GGA-PBE run on Cu₂GaAlO₄ in C2/m, No. 12, biaxially strained by -1.5% in the (001) plane, cell otherwise fixed finished: average nearest-neighbor distance ⟨d_NN⟩ = 1.873 Å, smallest first-neighbour distance of gallium = 1.977 Å, first-shell Ga bond distance (max.) = 2.009 Å
r2SCAN meta-GGA run on RhHgPb₄ in I422, No. 97, uniaxial strain ∥ [100]: +1.5%, transverse dimensions constant finished: average nearest-neighbor distance ⟨d_NN⟩ = 3.025 Å, smallest first-neighbour distance of rhodium = 2.870 Å, first-shell Rh bond distance (max.) = 3.132 Å
GGA-PBE run on Bi2Ga2SeTe2S3, sheet finished: average nearest-neighbor distance ⟨d_NN⟩ = 2.643 Å, thickness t measured between outermost atomic centres = 7.050 Å, a-axis length = 3.877 Å, unit-cell edge length b = 7.123 Å, average distance from the Ga site to its first coordination shell = 2.673 Å
DFT-LDA run on Ti₂SSe₃, sheet finished: average nearest-neighbor distance ⟨d_NN⟩ = 2.440 Å, thickness t measured between outermost atomic centres = 3.126 Å, a-axis length = 3.392 Å, unit-cell edge length b = 5.907 Å, Ti-site bond length averaged over the 6 nearest neighbours = 2.479 Å
GGA-PBEsol run on ScInAl₂N₄ in P3m1, No. 156, biaxially strained by -3% in the (101̄0) plane, cell otherwise fixed finished: average nearest-neighbor distance ⟨d_NN⟩ = 1.927 Å, smallest first-neighbour distance of indium = 2.053 Å, first-shell In bond distance (max.) = 2.155 Å
PBE+D3(BJ) run on Al4Te2SeS in P3m1, +1.6% biaxial strain in the (0001) plane, other dimensions held finished: average nearest-neighbor distance ⟨d_NN⟩ = 2.533 Å, smallest first-neighbour distance of selenium = 2.510 Å, first-shell Se bond distance (max.) = 2.510 Å
r2SCAN meta-GGA run on AsB3O6 in C2, +3% uniaxial strain along [001], other dimensions held finished: average nearest-neighbor distance ⟨d_NN⟩ = 1.411 Å, smallest first-neighbour distance of arsenic = 1.762 Å, first-shell As bond distance (max.) = 1.762 Å
GGA-PBEsol run on Te in Pm3̄m, No. 221, +1.5% shear, axes [110] and [001] finished: average nearest-neighbor distance ⟨d_NN⟩ = 3.151 Å, smallest first-neighbour distance of tellurium = 3.151 Å, first-shell Te bond distance (max.) = 3.152 Å
GGA-PBEsol run on 21R-SiC, biaxially strained by +1.6% in the (0001) plane, cell otherwise fixed finished: average nearest-neighbor distance ⟨d_NN⟩ = 1.898 Å, smallest first-neighbour distance of carbon = 1.896 Å, first-shell C bond distance (max.) = 1.912 Å
GGA-PBEsol run on Ba2MnVSb4 in I-4m2, +3% biaxial strain in the (001) plane, other dimensions held (remark: not the ground state) finished: average nearest-neighbor distance ⟨d_NN⟩ = 3.014 Å, smallest first-neighbour distance of barium = 3.537 Å, first-shell Ba bond distance (max.) = 3.656 Å
GGA-PBE run on NaCl in Fm3̄m, No. 225, at the lattice parameters of NaBr finished: average nearest-neighbor distance ⟨d_NN⟩ = 3.016 Å, Cl-site bond length averaged over the 6 nearest neighbours = 3.016 Å
GGA-PBE run on Ti₃PtSi₄ in Pm, No. 6, uniaxial strain ∥ [010]: +1.5%, transverse dimensions constant finished: average nearest-neighbor distance ⟨d_NN⟩ = 2.494 Å, smallest first-neighbour distance of silicon = 2.459 Å, first-shell Si bond distance (max.) = 2.849 Å
GGA-PBEsol run on WO2 in Cmc21, on the lattice of HfO2 finished: average nearest-neighbor distance ⟨d_NN⟩ = 2.197 Å, W-site bond length averaged over the 7 nearest neighbours = 2.198 Å
GGA-PBEsol run on Sr₂ZrPbO₆ in Amm2, No. 38, at the lattice parameters of Sr₂ZrTiO₆ finished: average nearest-neighbor distance ⟨d_NN⟩ = 2.140 Å, Pb-site bond length averaged over the 4 nearest neighbours = 2.034 Å
r2SCAN meta-GGA run on TaPO5 in C2/c, on the lattice of VPO5 finished: average nearest-neighbor distance ⟨d_NN⟩ = 1.614 Å, Ta-site bond length averaged over the 6 nearest neighbours = 1.936 Å
GGA-PBEsol run on ZrTaSiGe in Pmm2, No. 25, biaxially strained by +1% in the (010) plane, cell otherwise fixed finished: average nearest-neighbor distance ⟨d_NN⟩ = 2.665 Å, smallest first-neighbour distance of zirconium = 2.723 Å, first-shell Zr bond distance (max.) = 3.208 Å
r2SCAN meta-GGA run on SnSi₇ in P4̄3m, No. 215, uniaxial strain ∥ [110]: +1.5%, transverse dimensions constant finished: average nearest-neighbor distance ⟨d_NN⟩ = 2.404 Å, smallest first-neighbour distance of silicon = 2.385 Å, first-shell Si bond distance (max.) = 2.543 Å
PBE+D3(BJ) run on HfSnPtSe₆ in P3m1, No. 156, at the lattice parameters of HfTiPtSe₆ finished: average nearest-neighbor distance ⟨d_NN⟩ = 2.609 Å, Sn-site bond length averaged over the 6 nearest neighbours = 2.679 Å
GGA-PBE run on ZrSeTe, sheet, at the lattice parameters of MoSeTe finished: average nearest-neighbor distance ⟨d_NN⟩ = 2.738 Å, thickness t measured between outermost atomic centres = 3.917 Å, Zr-site bond length averaged over the 6 nearest neighbours = 2.793 Å
GGA-PBE run on CoNiGeSi in P2₁/m, No. 11, uniaxial strain ∥ [001]: +2.25%, transverse dimensions constant finished: average nearest-neighbor distance ⟨d_NN⟩ = 2.322 Å, smallest first-neighbour distance of silicon = 2.268 Å, first-shell Si bond distance (max.) = 2.403 Å
GGA-PBEsol run on TaO2, sheet finished: average nearest-neighbor distance ⟨d_NN⟩ = 2.069 Å, thickness t measured between outermost atomic centres = 2.246 Å, a-axis length = 3.010 Å, O-site bond length averaged over the 3 nearest neighbours = 2.069 Å
GGA-PBEsol run on GeSi₇ in Cm, No. 8, at the lattice parameters of SnSi₇ finished: average nearest-neighbor distance ⟨d_NN⟩ = 2.401 Å, Ge-site bond length averaged over the 4 nearest neighbours = 2.438 Å
GGA-PBE run on ZrSnS₂Se₂, sheet, biaxial in-plane strain ε = +0.5% finished: average nearest-neighbor distance ⟨d_NN⟩ = 2.636 Å, thickness t measured between outermost atomic centres = 3.216 Å, smallest first-neighbour distance of zirconium = 2.576 Å, first-shell Zr bond distance (max.) = 2.781 Å
rVV10 run on GaGe₂SbTe₅ in P3m1, No. 156, biaxially strained by +1.5% in the (0001) plane, cell otherwise fixed finished: average nearest-neighbor distance ⟨d_NN⟩ = 2.987 Å, smallest first-neighbour distance of germanium = 2.980 Å, first-shell Ge bond distance (max.) = 3.128 Å